{"formula": "Al2ZnCu9", "sg": "P4/mmm, #123", "xc": "r²SCAN", "mean Bader effective charge QB of Cu [e]": -0.38, "mean Bader effective charge QB of Zn [e]": 0.22, "mean Bader effective charge QB of Al [e]": 1.62}
{"formula": "AlCrPa", "sg": "C2/m, #12", "xc": "r²SCAN", "mean Bader effective charge QB of Pa [e]": 0.75, "mean Bader effective charge QB of Cr [e]": -0.82, "mean Bader effective charge QB of Al [e]": 0.08}
{"formula": "ZrPd14In", "sg": "P4/mmm", "xc": "r²SCAN", "mean Bader effective charge QB of Zr [e]": 1.84, "mean Bader effective charge QB of Pd [e]": -0.19, "mean Bader effective charge QB of In [e]": 0.88}
{"formula": "Zn4NiBa", "sg": "Immm, #71", "xc": "r²SCAN", "mean Bader effective charge QB of Ba [e]": 1.15, "mean Bader effective charge QB of Ni [e]": -0.43, "mean Bader effective charge QB of Zn [e]": -0.18}
{"formula": "Ag2CsI2Cl", "sg": "Cmcm, #63", "xc": "r²SCAN+rVV10", "mean Bader effective charge QB of Cs [e]": 0.84, "mean Bader effective charge QB of Ag [e]": 0.39, "mean Bader effective charge QB of I [e]": -0.48, "mean Bader effective charge QB of Cl [e]": -0.64}
{"formula": "CaSr8Ba6", "sg": "R-3, #148", "xc": "r²SCAN", "mean Bader effective charge QB of Ba [e]": 0.33, "mean Bader effective charge QB of Sr [e]": -0.09, "mean Bader effective charge QB of Ca [e]": -1.27}
{"formula": "CaGd2O4", "sg": "Cmcm", "xc": "r²SCAN", "mean Bader effective charge QB of Ca [e]": 1.59, "mean Bader effective charge QB of Gd [e]": 2.07, "mean Bader effective charge QB of O [e]": -1.43}
{"formula": "IrRuCa2O6", "sg": "C2/m, #12", "xc": "r²SCAN", "mean Bader effective charge QB of Ca [e]": 1.59, "mean Bader effective charge QB of Ru [e]": 1.79, "mean Bader effective charge QB of Ir [e]": 1.72, "mean Bader effective charge QB of O [e]": -1.11}
{"formula": "GaInBa2O5", "sg": "Cmc21, #36", "xc": "r²SCAN", "mean Bader effective charge QB of Ba [e]": 1.56, "mean Bader effective charge QB of In [e]": 1.85, "mean Bader effective charge QB of Ga [e]": 1.85, "mean Bader effective charge QB of O [e]": -1.36}
{"formula": "HfCo4Pd", "sg": "F-43m", "xc": "r²SCAN", "mean Bader effective charge QB of Hf [e]": 1.67, "mean Bader effective charge QB of Co [e]": -0.25, "mean Bader effective charge QB of Pd [e]": -0.68}
{"formula": "Ca3Pt2In", "sg": "Immm", "xc": "r²SCAN", "mean Bader effective charge QB of Ca [e]": 1.35, "mean Bader effective charge QB of Pt [e]": -1.85, "mean Bader effective charge QB of In [e]": -0.34}
{"formula": "Pt2PdB", "sg": "Cmcm, #63", "xc": "r²SCAN", "mean Bader effective charge QB of Pd [e]": 0.03, "mean Bader effective charge QB of Pt [e]": -0.23, "mean Bader effective charge QB of B [e]": 0.43}
{"formula": "Sn2CuAgSe4", "sg": "Fmm2, #42", "xc": "r²SCAN+rVV10", "mean Bader effective charge QB of Ag [e]": 0.34, "mean Bader effective charge QB of Cu [e]": 0.44, "mean Bader effective charge QB of Sn [e]": 1.03, "mean Bader effective charge QB of Se [e]": -0.71}
{"formula": "Pd4AgTe8", "sg": "F-43m, #216", "xc": "r²SCAN+rVV10", "mean Bader effective charge QB of Ag [e]": 0.06, "mean Bader effective charge QB of Pd [e]": -0.12, "mean Bader effective charge QB of Te [e]": 0.06}
{"formula": "Ti10Ge6C", "sg": "P-31m, #162", "xc": "r²SCAN", "mean Bader effective charge QB of Ti [e]": 1.22, "mean Bader effective charge QB of Ge [e]": -1.70, "mean Bader effective charge QB of C [e]": -2.03}
{"formula": "Co2SrBa2O6", "sg": "R-3m, #166", "xc": "r²SCAN+U", "mean Bader effective charge QB of Ba [e]": 1.60, "mean Bader effective charge QB of Sr [e]": 1.62, "mean Bader effective charge QB of Co [e]": 1.39, "mean Bader effective charge QB of O [e]": -1.27}